Computed values

Within r²SCAN+rVV10, the reaction O-MoCl4* + MeOH → O-MoCl3(OMe)* + HCl (co-reactant's ligand exchange; following O-H* + MoCl5 → O-MoCl4* + HCl; the grafted Mo is bonded to one O of the surface) on hydroxylated (101) surface of α-cristobalite SiO$_2$, 4.9 OH nm⁻², all single silanols (cell cross-section 1.63 nm² parallel to the surface) is found to have a ZPE contribution to the adsorption energy of the precursor state before reaction of 0.09 eV and a zero-point vibrational energy (ZPVE) correction to the reaction energy between separated reactants and separated products of -0.10 eV.

Within CCSD(T)//ωB97X-D3(BJ), gaseous LaBr2 (name: lanthanum dibromide) (remark: not checked against measurements) is found to have an adiabatic ionization energy of 5.96 eV, an adiabatic electron affinity E$_{ea}$ of 1.57 eV and a vertical detachment energy of the anion of 1.60 eV.

A Ga atom (bonded to 5 O at 1.90 to 2.17 Å) in low-density non-crystalline InGaZnO$_4$ (mass density 4.75 g/cm³) (sample 5, generated by quenching, no defect introduced) was studied in LAK on r²SCAN geometries (remark: such values missed their lab check; a learned potential made the glass), where its quadrupole interaction constant C_Q of the ⁷¹Ga nucleus equals -15.8 MHz.

*Mo(NH$_3$)Cl → *MoCl + *NH$_3$ on β-Mo$_2$N(001) (Mo/N-terminated) was studied in RPBE//rev-vdW-DF2 (remark: this method puts whole depositions too far uphill; the program warned about an electronic state), where its reaction energy with each species adsorbed separately equals -0.19 eV.